Computed values

- β-GaSe, free-standing 2D crystal, layer number N = 1: PBE+D3(BJ) electron affinity 3.78 eV; vs observed: GaSe (phase not stated): electron affinity 3.35 eV
- Al2GaNP2 in P3m1, (11-20) surface, 5.5 Å film: DFT (PBEsol) mean distance to the closest neighbouring atom 2.101 Å, z_max − z_min of the slab's atomic positions 4.346 Å, closest atom–atom distance 1.810 Å
- In3P2Sb in Imm2, (100) surface, 8.6 Å film: DFT (PBE) VBM depth below vacuum 5.02 eV
- BaSrZrTiO6 in No. 216: DFT (r2SCAN) Voigt–Reuss–Hill shear modulus 104.7 GPa, VRH-averaged elastic modulus E 261.9 GPa, Γ-point frequency of the computational cell's topmost phonon branch 814.2 cm-1, ν_VRH 0.250, polycrystalline longitudinal elastic wave velocity vl 7.425 km/s, vt (polycrystal) 4.285 km/s
- InAs: optB88-vdW bulk modulus B 48 GPa; vs observed: bulk modulus 60 GPa (zincblende)
- AuSn2Sb2 in Aea2: SevenNet-l3i5 (machine-learned potential) (remark: doubtful: the cell is unstable against strain in DFT) bulk modulus B 56 GPa
- AlVSe2S2 in Pm: PBE+D3(BJ) volume per atom 19.0 A^3/atom
- Al2O3 in R-3, Si substituting for Al (site 2 of 3), 1 in 16: DFT (PBE) unit cell dimension a 4.864 Å, cell parameter along the c axis 13.71 Å, mean dopant-site bond length (CN = 6) 1.995 Å, volume change per atom 1.647 %